First-principles data

VTe (P4/nmm)
functional: r2SCAN+rVV10
total magnetic moment per atom: 0.00 μB per atom

bilayer Ruddlesden–Popper La<sub>3</sub>Ni<sub>2</sub>O<sub>7</sub> (Cmcm)
functional: r2SCAN
total magnetic moment per atom: 0.00 μB per atom

La3VO6 (Cmc21)
functional: r2SCAN+U
total magnetic moment per atom: 0.20 μB per atom

Nb<sub>7</sub>Se<sub>12</sub> (C2/m)
functional: r2SCAN+rVV10
total magnetic moment per atom: 0.00 μB per atom